DFT results

Calculations on hexagonal Nb4GeC2S (P-6m2) with DFT-r2SCAN yield a cell volume per atom of 14.1 Å^3/atom.